Relaxed structures from a DFT study of the etch step *W + *OH + HBr(g) → *W-Br + H2O(g) (HBr turning OH into H2O; once the site has reacted with 1 HBr) on bare monoclinic WO3(001)

They can include metastable forms and reference structures, such as a clean host or a free molecule. Learned potentials proposed many of the starting structures, and made any amorphous part.

A slab (Br2H2O96W32), relaxed in r2SCAN+rVV10 with the first 64 atoms held:
132
Lattice="10.4162 0 0 -0.0416 10.4161 0 0 0 30" pbc="T T F"
O 4.424 1.112 6
O 9.318 1.441 6.007
O 9.612 6.32 6
O 4.089 6.649 6.007
W 4.149 1.048 7.661
W 9.277 1.123 7.662
O 8.126 4.812 7.746
O 2.88 4.854 7.699
W 4.048 6.331 7.662
W 9.336 6.256 7.661
O 2.897 10.02 7.746
O 8.067 10.062 7.699
O 2.665 2.281 7.782
O 5.561 5.127 7.781
O 7.852 7.489 7.782
O 0.332 10.335 7.781
O 7.856 2.3 8.171
O 0.109 2.528 8.24
O 5.28 2.561 8.194
O 0.368 5.108 8.168
O 2.628 7.508 8.171
O 5.297 7.737 8.24
O 0.051 7.769 8.194
O 5.555 10.316 8.168
W 1.564 3.659 8.407
W 6.673 3.763 8.408
W 6.751 8.867 8.407
W 1.444 8.971 8.408
O 9.296 0.739 9.964
O 3.805 1.02 9.976
O 4.067 5.947 9.964
O 8.992 6.228 9.976
O 1.916 3.687 10.095
O 6.723 4.072 10.104
O 7.103 8.895 10.095
O 1.494 9.28 10.104
W 4.215 0.994 11.665
W 9.344 1.102 11.664
O 0.459 2.131 11.727
O 5.624 2.179 11.666
O 8.207 2.538 11.728
O 0.05 4.708 11.725
W 9.402 6.202 11.665
W 4.115 6.31 11.664
O 5.646 7.339 11.727
O 0.395 7.387 11.666
O 2.979 7.746 11.728
O 5.237 9.916 11.725
O 3.039 2.491 12.233
O 5.211 4.751 12.222
O 2.626 5.152 12.223
O 8.226 7.699 12.233
O -0.018 9.959 12.222
O 7.813 10.36 12.223
W 1.601 3.622 12.293
W 6.707 3.693 12.293
O 7.883 5.107 12.284
W 6.788 8.83 12.293
W 1.478 8.902 12.293
O 2.654 10.315 12.284
O 4.554 1.029 13.857
O 9.432 1.367 13.868
O 9.741 6.237 13.857
O 4.203 6.575 13.868
O 6.746 3.249 13.973
O 1.201 3.601 13.986
O 1.526 8.456 13.977
O 6.386 8.809 13.988
W 9.482 0.912 15.544
W 9.323 6.204 15.544
O 8.28 9.9 15.533
W 4.151 1.015 15.569
O 2.716 2.136 15.609
O 3.072 4.722 15.583
O 8.339 4.653 15.588
O 5.756 5.093 15.621
W 4.256 6.122 15.567
O 7.882 7.322 15.565
O 3.111 9.889 15.648
O 0.542 10.307 15.566
O 7.962 2.05 16.112
O 0.111 2.458 16.139
O 5.302 2.518 16.107
O 0.482 5.148 16.117
O 2.724 7.3 16.105
O 0.049 7.723 16.069
W 1.592 8.715 16.124
W 6.726 8.845 16.127
O 5.709 10.35 16.102
W 6.854 3.502 16.167
W 1.519 3.638 16.162
O 5.314 7.684 16.153
O 9.533 0.528 17.701
O 8.997 6.191 17.71
O 3.953 0.993 17.772
O 4.25 5.846 17.757
O 7.185 8.79 17.83
O 1.572 9.086 17.843
O 1.879 3.569 17.852
O 6.959 3.896 17.853
W 9.513 0.772 19.413
W 9.375 6.251 19.398
W 4.25 1.128 19.506
O 5.807 2.078 19.506
W 4.273 5.944 19.519
O 0.478 7.26 19.499
O 3.144 7.648 19.495
O 5.349 9.857 19.494
O 5.776 7.213 19.554
O 0.533 1.993 19.726
O 8.461 2.379 19.676
O 0.069 4.703 19.688
O 3.149 2.498 19.941
O 5.388 4.582 19.923
O 2.701 5.055 19.873
W 1.78 8.739 19.92
W 6.707 8.75 19.907
O 2.735 10.265 19.899
O 7.96 10.28 19.928
O 8.348 7.644 20.034
O 0.125 9.834 20.047
W 7.034 3.492 20.138
W 1.499 3.572 20.134
O 8.034 5.07 20.134
O 1.833 8.349 21.695
O 6.44 8.85 21.693
O 6.921 3.195 21.793
O 1.394 3.581 21.818
Br 4.571 0.766 22.13
Br 4.218 6.486 22.133
H 2.548 7.738 22.066
H 5.811 9.549 22.072

A slab (Br2H2O96W32), relaxed in r2SCAN+rVV10 with the first 64 atoms held:
132
Lattice="10.4162 0 0 -0.0416 10.4161 0 0 0 30" pbc="T T F"
O 4.424 1.112 6
O 9.318 1.441 6.007
O 9.612 6.32 6
O 4.089 6.649 6.007
W 4.149 1.048 7.661
W 9.277 1.123 7.662
O 8.126 4.812 7.746
O 2.88 4.854 7.699
W 4.048 6.331 7.662
W 9.336 6.256 7.661
O 2.897 10.02 7.746
O 8.067 10.062 7.699
O 2.665 2.281 7.782
O 5.561 5.127 7.781
O 7.852 7.489 7.782
O 0.332 10.335 7.781
O 7.856 2.3 8.171
O 0.109 2.528 8.24
O 5.28 2.561 8.194
O 0.368 5.108 8.168
O 2.628 7.508 8.171
O 5.297 7.737 8.24
O 0.051 7.769 8.194
O 5.555 10.316 8.168
W 1.564 3.659 8.407
W 6.673 3.763 8.408
W 6.751 8.867 8.407
W 1.444 8.971 8.408
O 9.296 0.739 9.964
O 3.805 1.02 9.976
O 4.067 5.947 9.964
O 8.992 6.228 9.976
O 1.916 3.687 10.095
O 6.723 4.072 10.104
O 7.103 8.895 10.095
O 1.494 9.28 10.104
W 4.215 0.994 11.665
W 9.344 1.102 11.664
O 0.459 2.131 11.727
O 5.624 2.179 11.666
O 8.207 2.538 11.728
O 0.05 4.708 11.725
W 9.402 6.202 11.665
W 4.115 6.31 11.664
O 5.646 7.339 11.727
O 0.395 7.387 11.666
O 2.979 7.746 11.728
O 5.237 9.916 11.725
O 3.039 2.491 12.233
O 5.211 4.751 12.222
O 2.626 5.152 12.223
O 8.226 7.699 12.233
O -0.018 9.959 12.222
O 7.813 10.36 12.223
W 1.601 3.622 12.293
W 6.707 3.693 12.293
O 7.883 5.107 12.284
W 6.788 8.83 12.293
W 1.478 8.902 12.293
O 2.654 10.315 12.284
O 4.554 1.029 13.857
O 9.432 1.367 13.868
O 9.741 6.237 13.857
O 4.203 6.575 13.868
O 6.74 3.248 13.98
O 1.205 3.592 13.985
O 1.512 8.446 13.976
O 6.389 8.803 13.983
W 9.493 0.907 15.542
W 9.322 6.185 15.544
O 8.281 9.91 15.532
W 4.148 0.975 15.567
O 2.727 2.128 15.629
O 8.335 4.643 15.571
O 3.081 4.72 15.586
O 5.764 5.09 15.618
W 4.263 6.128 15.569
O 7.894 7.322 15.584
O 3.108 9.866 15.594
O 0.547 10.3 15.558
O 7.958 2.057 16.114
O 0.113 2.454 16.132
O 5.304 2.515 16.126
W 6.838 3.488 16.144
O 0.49 5.145 16.087
O 2.723 7.295 16.106
O 0.049 7.716 16.106
W 1.585 8.702 16.126
O 5.706 10.354 16.095
W 1.53 3.632 16.154
O 5.319 7.678 16.159
W 6.74 8.842 16.155
O 9.547 0.518 17.703
O 4.262 5.854 17.743
O 9.006 6.112 17.709
O 3.923 0.903 17.752
O 7.205 8.813 17.828
O 1.624 9.127 17.835
O 1.843 3.587 17.852
O 6.957 3.902 17.859
W 9.558 0.772 19.414
O 5.789 2.079 19.385
W 9.436 6.242 19.382
O 0.512 7.261 19.373
W 4.285 1.058 19.473
O 8.421 2.382 19.539
W 4.344 6.011 19.499
O 3.166 7.658 19.471
O 5.784 7.221 19.578
O 5.357 9.874 19.576
O 0.492 2.003 19.763
O 0.078 4.71 19.773
O 3.127 2.453 19.851
W 7.033 3.512 19.939
O 5.39 4.568 19.872
O 2.729 5.067 19.86
W 1.799 8.733 19.913
O 8.387 7.594 20.036
O 0.139 9.797 20.013
O 2.755 10.249 19.998
O 8.003 10.295 20.04
W 1.599 3.597 20.138
O 8.016 5.022 20.127
W 6.765 8.782 20.099
O 6.805 3.059 21.666
O 1.785 8.236 21.659
O 1.534 3.561 21.824
O 6.533 8.733 21.765
H 6.098 2.388 22.006
H 2.503 7.618 22.029
Br 4.632 1.052 22.145
Br 4.184 6.43 22.136

A slab (Br2H2O96W32), relaxed in r2SCAN+rVV10 with the first 64 atoms held:
132
Lattice="10.4162 0 0 -0.0416 10.4161 0 0 0 30" pbc="T T F"
O 4.424 1.112 6
O 9.318 1.441 6.007
O 9.612 6.32 6
O 4.089 6.649 6.007
W 4.149 1.048 7.661
W 9.277 1.123 7.662
O 8.126 4.812 7.746
O 2.88 4.854 7.699
W 4.048 6.331 7.662
W 9.336 6.256 7.661
O 2.897 10.02 7.746
O 8.067 10.062 7.699
O 2.665 2.281 7.782
O 5.561 5.127 7.781
O 7.852 7.489 7.782
O 0.332 10.335 7.781
O 7.856 2.3 8.171
O 0.109 2.528 8.24
O 5.28 2.561 8.194
O 0.368 5.108 8.168
O 2.628 7.508 8.171
O 5.297 7.737 8.24
O 0.051 7.769 8.194
O 5.555 10.316 8.168
W 1.564 3.659 8.407
W 6.673 3.763 8.408
W 6.751 8.867 8.407
W 1.444 8.971 8.408
O 9.296 0.739 9.964
O 3.805 1.02 9.976
O 4.067 5.947 9.964
O 8.992 6.228 9.976
O 1.916 3.687 10.095
O 6.723 4.072 10.104
O 7.103 8.895 10.095
O 1.494 9.28 10.104
W 4.215 0.994 11.665
W 9.344 1.102 11.664
O 0.459 2.131 11.727
O 5.624 2.179 11.666
O 8.207 2.538 11.728
O 0.05 4.708 11.725
W 9.402 6.202 11.665
W 4.115 6.31 11.664
O 5.646 7.339 11.727
O 0.395 7.387 11.666
O 2.979 7.746 11.728
O 5.237 9.916 11.725
O 3.039 2.491 12.233
O 5.211 4.751 12.222
O 2.626 5.152 12.223
O 8.226 7.699 12.233
O -0.018 9.959 12.222
O 7.813 10.36 12.223
W 1.601 3.622 12.293
W 6.707 3.693 12.293
O 7.883 5.107 12.284
W 6.788 8.83 12.293
W 1.478 8.902 12.293
O 2.654 10.315 12.284
O 4.554 1.029 13.857
O 9.432 1.367 13.868
O 9.741 6.237 13.857
O 4.203 6.575 13.868
O 6.73 3.247 13.973
O 1.197 3.608 13.99
O 1.504 8.46 13.978
O 6.376 8.81 13.981
W 4.13 0.999 15.545
W 9.299 6.204 15.541
O 8.257 9.919 15.549
W 9.46 0.92 15.564
O 2.704 2.138 15.572
O 3.063 4.724 15.56
O 8.32 4.662 15.574
O 5.742 5.093 15.618
W 4.244 6.136 15.566
O 7.88 7.34 15.568
O 3.087 9.88 15.6
O 0.517 10.301 15.614
O 7.954 2.075 16.105
O 5.279 2.507 16.122
W 1.523 3.643 16.132
O 0.475 5.136 16.126
O 2.714 7.294 16.092
O 0.046 7.712 16.105
W 1.577 8.712 16.137
O 5.671 10.356 16.104
O 0.125 2.464 16.153
W 6.816 3.506 16.16
O 5.299 7.674 16.163
W 6.71 8.854 16.159
O 3.834 0.942 17.703
O 8.953 6.168 17.692
O 9.473 0.588 17.756
O 1.964 3.573 17.835
O 6.916 3.917 17.843
O 4.223 5.823 17.774
O 7.126 8.821 17.84
O 1.644 9.081 17.856
W 4.222 1.031 19.385
W 9.343 6.226 19.375
W 9.565 0.84 19.498
O 0.619 1.989 19.485
O 5.737 2.04 19.469
O 8.403 2.384 19.546
O 0.097 4.633 19.515
W 4.382 6.05 19.517
O 0.463 7.192 19.503
O 3.101 7.598 19.511
O 5.743 7.265 19.573
O 5.265 9.907 19.734
W 1.573 3.613 19.922
O 5.408 4.606 19.935
O 2.735 5.002 19.935
O 0.128 9.742 19.926
O 3.168 2.39 19.995
O 8.316 7.605 19.985
W 1.742 8.718 19.953
O 7.943 10.263 19.972
W 7.004 3.469 20.101
W 6.774 8.843 20.148
O 2.762 10.231 20.051
O 8.083 5.009 20.17
O 6.891 3.087 21.739
O 1.245 3.429 21.688
O 1.751 8.266 21.707
O 6.603 8.739 21.82
H 0.599 2.706 22.038
H 2.471 7.641 22.064
Br 9.688 1.22 22.181
Br 4.137 6.433 22.161

A slab (Br2H2O96W32), relaxed in r2SCAN+rVV10 with the first 64 atoms held:
132
Lattice="10.4162 0 0 -0.0416 10.4161 0 0 0 30" pbc="T T F"
O 4.424 1.112 6
O 9.318 1.441 6.007
O 9.612 6.32 6
O 4.089 6.649 6.007
W 4.149 1.048 7.661
W 9.277 1.123 7.662
O 8.126 4.812 7.746
O 2.88 4.854 7.699
W 4.048 6.331 7.662
W 9.336 6.256 7.661
O 2.897 10.02 7.746
O 8.067 10.062 7.699
O 2.665 2.281 7.782
O 5.561 5.127 7.781
O 7.852 7.489 7.782
O 0.332 10.335 7.781
O 7.856 2.3 8.171
O 0.109 2.528 8.24
O 5.28 2.561 8.194
O 0.368 5.108 8.168
O 2.628 7.508 8.171
O 5.297 7.737 8.24
O 0.051 7.769 8.194
O 5.555 10.316 8.168
W 1.564 3.659 8.407
W 6.673 3.763 8.408
W 6.751 8.867 8.407
W 1.444 8.971 8.408
O 9.296 0.739 9.964
O 3.805 1.02 9.976
O 4.067 5.947 9.964
O 8.992 6.228 9.976
O 1.916 3.687 10.095
O 6.723 4.072 10.104
O 7.103 8.895 10.095
O 1.494 9.28 10.104
W 4.215 0.994 11.665
W 9.344 1.102 11.664
O 0.459 2.131 11.727
O 5.624 2.179 11.666
O 8.207 2.538 11.728
O 0.05 4.708 11.725
W 9.402 6.202 11.665
W 4.115 6.31 11.664
O 5.646 7.339 11.727
O 0.395 7.387 11.666
O 2.979 7.746 11.728
O 5.237 9.916 11.725
O 3.039 2.491 12.233
O 5.211 4.751 12.222
O 2.626 5.152 12.223
O 8.226 7.699 12.233
O -0.018 9.959 12.222
O 7.813 10.36 12.223
W 1.601 3.622 12.293
W 6.707 3.693 12.293
O 7.883 5.107 12.284
W 6.788 8.83 12.293
W 1.478 8.902 12.293
O 2.654 10.315 12.284
O 4.554 1.029 13.857
O 9.432 1.367 13.868
O 9.741 6.237 13.857
O 4.203 6.575 13.868
O 6.747 3.247 13.973
O 1.198 3.604 13.989
O 1.522 8.459 13.977
O 6.389 8.802 13.984
W 9.474 0.907 15.543
W 4.146 1.008 15.545
O 8.268 9.906 15.53
O 2.7 2.129 15.554
O 3.082 4.721 15.581
O 8.339 4.66 15.622
O 5.762 5.097 15.62
W 4.261 6.132 15.568
W 9.329 6.204 15.566
O 7.902 7.33 15.629
O 3.107 9.882 15.616
O 0.533 10.302 15.577
O 7.955 2.05 16.099
O 0.114 2.455 16.149
O 5.278 2.518 16.084
W 1.532 3.621 16.127
O 0.506 5.127 16.115
O 2.733 7.303 16.116
O 0.072 7.718 16.094
W 1.6 8.721 16.14
O 5.682 10.366 16.096
W 6.836 3.495 16.155
O 5.317 7.683 16.157
W 6.721 8.861 16.167
O 9.496 0.501 17.704
O 3.841 1.002 17.716
O 1.958 3.509 17.828
O 4.28 5.862 17.761
O 9.108 6.17 17.772
O 6.89 3.826 17.853
O 7.121 8.884 17.854
O 1.626 9.138 17.852
W 9.571 0.812 19.403
W 4.163 1.024 19.414
O 0.14 4.625 19.499
W 4.41 6.05 19.51
W 9.342 6.255 19.516
O 0.504 7.296 19.473
O 3.142 7.653 19.511
O 0.572 1.978 19.583
O 5.717 2.025 19.59
O 5.766 7.28 19.603
O 8.434 2.342 19.657
O 5.267 9.927 19.718
O 2.738 5.049 19.814
W 1.591 3.646 19.922
O 5.39 4.592 19.93
O 8.303 7.679 19.937
W 1.733 8.673 19.94
O 7.983 5.002 19.974
O 2.748 10.27 20.025
O 3.151 2.422 20.053
W 6.979 3.434 20.117
O 0.118 9.837 20.062
O 7.976 10.312 20.07
W 6.764 8.88 20.159
O 1.283 3.684 21.711
O 1.799 8.296 21.704
O 6.934 3.21 21.79
O 6.572 8.75 21.827
H 0.681 4.404 22.095
Br 9.854 6.058 22.148
Br 4.11 6.39 22.146
H 2.484 7.641 22.075

A slab (Br2O95W32), relaxed in r2SCAN+rVV10 with the first 64 atoms held:
129
Lattice="10.4162 0 0 -0.0416 10.4161 0 0 0 30" pbc="T T F"
O 4.424 1.112 6
O 9.318 1.441 6.007
O 9.612 6.32 6
O 4.089 6.649 6.007
W 4.149 1.048 7.661
W 9.276 1.123 7.662
O 8.126 4.812 7.746
O 2.88 4.854 7.699
W 4.048 6.331 7.662
W 9.336 6.256 7.661
O 2.897 10.02 7.746
O 8.067 10.062 7.699
O 2.665 2.281 7.782
O 5.56 5.126 7.781
O 7.852 7.489 7.782
O 0.332 10.335 7.781
O 7.856 2.3 8.171
O 0.109 2.528 8.24
O 5.28 2.56 8.194
O 0.368 5.108 8.168
O 2.628 7.508 8.171
O 5.297 7.736 8.24
O 0.051 7.768 8.194
O 5.555 10.316 8.168
W 1.564 3.659 8.407
W 6.672 3.763 8.408
W 6.751 8.867 8.407
W 1.444 8.971 8.408
O 9.296 0.739 9.964
O 3.805 1.02 9.976
O 4.067 5.947 9.964
O 8.992 6.228 9.976
O 1.916 3.687 10.095
O 6.723 4.072 10.104
O 7.103 8.895 10.095
O 1.494 9.28 10.104
W 4.214 0.994 11.665
W 9.344 1.102 11.664
O 0.459 2.131 11.727
O 5.624 2.179 11.666
O 8.207 2.538 11.728
O 0.05 4.708 11.725
W 9.402 6.202 11.665
W 4.115 6.31 11.664
O 5.646 7.339 11.727
O 0.395 7.387 11.666
O 2.978 7.746 11.728
O 5.237 9.916 11.725
O 3.039 2.491 12.233
O 5.211 4.751 12.222
O 2.626 5.152 12.223
O 8.226 7.699 12.233
O -0.018 9.959 12.222
O 7.813 10.36 12.223
W 1.601 3.622 12.293
W 6.707 3.694 12.293
O 7.883 5.107 12.284
W 6.788 8.83 12.293
W 1.478 8.902 12.293
O 2.654 10.315 12.284
O 4.554 1.029 13.857
O 9.432 1.367 13.868
O 9.741 6.237 13.857
O 4.203 6.575 13.868
O 6.732 3.241 13.972
O 1.206 3.596 13.985
O 1.503 8.465 13.986
O 6.394 8.804 13.987
W 4.146 0.986 15.549
O 3.079 4.713 15.541
W 4.254 6.125 15.545
W 9.325 6.177 15.547
W 9.472 0.936 15.579
O 2.719 2.125 15.612
O 8.326 4.657 15.573
O 5.757 5.093 15.573
O 7.906 7.334 15.606
O 3.097 9.87 15.6
O 8.263 9.934 15.596
O 0.523 10.303 15.631
O 7.96 2.099 16.127
O 5.283 2.501 16.126
O 0.497 5.148 16.107
O 2.713 7.283 16.085
O 0.057 7.718 16.124
O 5.295 7.667 16.137
W 1.584 8.706 16.127
O 5.68 10.344 16.107
O 0.138 2.472 16.163
W 6.808 3.514 16.167
W 1.551 3.641 16.171
W 6.722 8.833 16.164
O 3.866 0.911 17.733
O 4.252 5.779 17.702
O 9.014 6.083 17.713
O 9.486 0.665 17.777
O 6.842 3.976 17.843
O 1.988 3.63 17.852
O 7.073 8.744 17.857
O 1.686 9.076 17.864
W 4.272 1.002 19.411
W 4.219 6.124 19.4
W 9.413 6.17 19.392
O 0.481 7.257 19.433
W 9.408 1.034 19.517
O 5.714 2.1 19.476
O 8.306 2.479 19.494
O 3.1 7.573 19.535
O 0.565 2.078 19.569
O 0.151 4.707 19.698
O 5.672 7.243 19.733
O 5.282 9.915 19.769
W 1.598 8.825 19.902
O 0.127 9.819 19.867
O 7.906 10.245 19.857
O 8.35 7.58 20.006
O 3.169 2.34 20.083
W 6.85 3.621 20.14
O 5.338 4.711 20.076
O 2.819 5.045 20.065
O 2.759 10.198 20.053
W 1.624 3.548 20.158
O 8.051 5.041 20.166
W 6.824 8.772 20.16
O 6.846 3.164 21.763
O 1.372 3.488 21.821
O 6.694 8.772 21.841
Br 9.536 1.067 22.084
Br 1.529 8.233 22.236

A slab (Br2O95W32), relaxed in r2SCAN+rVV10 with the first 64 atoms held:
129
Lattice="10.4162 0 0 -0.0416 10.4161 0 0 0 30" pbc="T T F"
O 4.424 1.112 6
O 9.318 1.441 6.007
O 9.612 6.32 6
O 4.089 6.649 6.007
W 4.149 1.048 7.661
W 9.277 1.123 7.662
O 8.126 4.812 7.746
O 2.88 4.854 7.699
W 4.048 6.331 7.662
W 9.336 6.256 7.661
O 2.897 10.02 7.746
O 8.067 10.062 7.699
O 2.665 2.281 7.782
O 5.561 5.127 7.781
O 7.852 7.489 7.782
O 0.332 10.335 7.781
O 7.856 2.3 8.171
O 0.109 2.528 8.24
O 5.28 2.561 8.194
O 0.368 5.108 8.168
O 2.628 7.508 8.171
O 5.297 7.737 8.24
O 0.051 7.769 8.194
O 5.555 10.316 8.168
W 1.564 3.659 8.407
W 6.673 3.763 8.408
W 6.751 8.867 8.407
W 1.444 8.971 8.408
O 9.296 0.739 9.964
O 3.805 1.02 9.976
O 4.067 5.947 9.964
O 8.992 6.228 9.976
O 1.916 3.687 10.095
O 6.723 4.072 10.104
O 7.103 8.895 10.095
O 1.494 9.28 10.104
W 4.215 0.994 11.665
W 9.344 1.102 11.664
O 0.459 2.131 11.727
O 5.624 2.179 11.666
O 8.207 2.538 11.728
O 0.05 4.708 11.725
W 9.402 6.202 11.665
W 4.115 6.31 11.664
O 5.646 7.339 11.727
O 0.395 7.387 11.666
O 2.979 7.746 11.728
O 5.237 9.916 11.725
O 3.039 2.491 12.233
O 5.211 4.751 12.222
O 2.626 5.152 12.223
O 8.226 7.699 12.233
O -0.018 9.959 12.222
O 7.813 10.36 12.223
W 1.601 3.622 12.293
W 6.707 3.693 12.293
O 7.883 5.107 12.284
W 6.788 8.83 12.293
W 1.478 8.902 12.293
O 2.654 10.315 12.284
O 4.554 1.029 13.857
O 9.432 1.367 13.868
O 9.741 6.237 13.857
O 4.203 6.575 13.868
O 6.745 3.238 13.971
O 1.206 3.583 13.986
O 1.523 8.456 13.982
O 6.388 8.792 13.985
W 9.478 0.908 15.546
O 3.077 4.715 15.545
W 4.266 6.109 15.544
W 9.333 6.182 15.545
O 8.277 9.907 15.547
W 4.168 0.988 15.579
O 8.342 4.645 15.569
O 5.767 5.082 15.584
O 7.896 7.317 15.592
O 3.106 9.873 15.631
O 0.539 10.297 15.595
O 2.739 2.131 15.651
O 7.979 2.062 16.124
O 5.316 2.503 16.126
O 0.494 5.141 16.077
O 2.733 7.284 16.116
O 0.061 7.715 16.085
W 1.599 8.7 16.122
O 5.706 10.331 16.095
O 0.137 2.446 16.168
W 6.851 3.5 16.168
W 1.538 3.629 16.166
O 5.312 7.649 16.177
W 6.734 8.817 16.163
O 9.502 0.538 17.716
O 4.265 5.708 17.711
O 9.035 6.121 17.713
O 3.965 0.92 17.786
O 6.952 3.938 17.846
O 7.169 8.772 17.844
O 1.9 3.676 17.86
O 1.608 9.068 17.861
W 9.533 0.815 19.419
W 4.322 5.972 19.417
W 9.406 6.224 19.402
W 4.33 1.094 19.52
O 5.822 2.122 19.451
O 0.476 7.28 19.481
O 3.137 7.591 19.529
O 5.385 9.887 19.57
O 0.537 2.024 19.689
O 8.441 2.371 19.651
O 0.15 4.732 19.745
O 5.67 7.221 19.709
O 3.152 2.499 19.845
W 1.777 8.748 19.887
O 2.756 10.222 19.922
O 5.408 4.63 20.002
O 8.332 7.586 20.019
O 0.161 9.841 19.995
O 8.014 10.262 20.038
O 2.814 5.114 20.091
W 6.762 8.793 20.133
W 7.03 3.508 20.15
W 1.599 3.575 20.152
O 8.085 5.036 20.168
O 6.927 3.158 21.794
O 1.457 3.468 21.828
O 6.534 8.774 21.801
Br 4.454 0.922 22.08
Br 1.744 8.305 22.253

A slab (Br2O95W32), relaxed in r2SCAN+rVV10 with the first 64 atoms held:
129
Lattice="10.4162 0 0 -0.0416 10.4161 0 0 0 30" pbc="T T F"
O 4.424 1.112 6
O 9.318 1.441 6.007
O 9.612 6.32 6
O 4.089 6.649 6.007
W 4.149 1.048 7.661
W 9.277 1.123 7.662
O 8.126 4.812 7.746
O 2.88 4.854 7.699
W 4.048 6.331 7.662
W 9.336 6.256 7.661
O 2.897 10.02 7.746
O 8.067 10.062 7.699
O 2.665 2.281 7.782
O 5.561 5.127 7.781
O 7.852 7.489 7.782
O 0.332 10.335 7.781
O 7.856 2.3 8.171
O 0.109 2.528 8.24
O 5.28 2.561 8.194
O 0.368 5.108 8.168
O 2.628 7.508 8.171
O 5.297 7.737 8.24
O 0.051 7.769 8.194
O 5.555 10.316 8.168
W 1.564 3.659 8.407
W 6.673 3.763 8.408
W 6.751 8.867 8.407
W 1.444 8.971 8.408
O 9.296 0.739 9.964
O 3.805 1.02 9.976
O 4.067 5.947 9.964
O 8.992 6.228 9.976
O 1.916 3.687 10.095
O 6.723 4.072 10.104
O 7.103 8.895 10.095
O 1.494 9.28 10.104
W 4.215 0.994 11.665
W 9.344 1.102 11.664
O 0.459 2.131 11.727
O 5.624 2.179 11.666
O 8.207 2.538 11.728
O 0.05 4.708 11.725
W 9.402 6.202 11.665
W 4.115 6.31 11.664
O 5.646 7.339 11.727
O 0.395 7.387 11.666
O 2.979 7.746 11.728
O 5.237 9.916 11.725
O 3.039 2.491 12.233
O 5.211 4.751 12.222
O 2.626 5.152 12.223
O 8.226 7.699 12.233
O -0.018 9.959 12.222
O 7.813 10.36 12.223
W 1.601 3.622 12.293
W 6.707 3.693 12.293
O 7.883 5.107 12.284
W 6.788 8.83 12.293
W 1.478 8.902 12.293
O 2.654 10.315 12.284
O 4.554 1.029 13.857
O 9.432 1.367 13.868
O 9.741 6.237 13.857
O 4.203 6.575 13.868
O 6.759 3.244 13.972
O 1.201 3.594 13.985
O 1.532 8.466 13.983
O 6.398 8.796 13.987
W 9.487 0.916 15.549
W 4.153 1.007 15.547
W 4.273 6.115 15.546
O 2.704 2.123 15.581
O 3.094 4.714 15.552
O 5.779 5.092 15.583
W 9.351 6.2 15.578
O 3.11 9.872 15.624
O 8.276 9.918 15.564
O 0.543 10.306 15.604
O 8.345 4.668 15.657
O 7.918 7.335 15.655
O 7.966 2.062 16.11
O 5.281 2.512 16.064
O 0.522 5.142 16.095
O 2.742 7.288 16.133
O 0.088 7.732 16.078
W 1.62 8.714 16.142
O 5.684 10.355 16.081
O 0.127 2.459 16.174
W 6.838 3.493 16.157
W 1.547 3.627 16.161
O 5.316 7.665 16.156
W 6.724 8.847 16.172
O 9.5 0.545 17.722
O 3.868 0.98 17.713
O 4.314 5.749 17.715
O 1.994 3.596 17.84
O 9.194 6.195 17.795
O 6.824 3.811 17.858
O 7.065 8.865 17.87
O 1.637 9.097 17.883
W 9.554 0.834 19.424
W 4.136 0.999 19.422
W 4.342 5.993 19.426
O 3.153 7.628 19.539
O 0.556 2.026 19.65
O 0.169 4.683 19.575
W 9.296 6.169 19.572
O 0.511 7.315 19.616
O 5.722 2.015 19.653
O 8.426 2.371 19.676
O 5.294 9.941 19.74
O 5.656 7.253 19.766
O 7.916 4.996 19.893
O 8.261 7.67 19.89
W 1.705 8.643 19.915
O 3.189 2.453 20.019
O 5.355 4.615 20.021
O 2.799 5.135 20.048
O 0.161 9.872 20.022
O 2.757 10.278 20.01
W 6.925 3.391 20.14
W 1.576 3.625 20.115
O 7.992 10.304 20.056
W 6.768 8.844 20.179
O 6.948 3.232 21.819
O 1.346 3.572 21.783
O 6.622 8.768 21.857
Br 9.651 6.11 22.129
Br 1.804 8.348 22.285
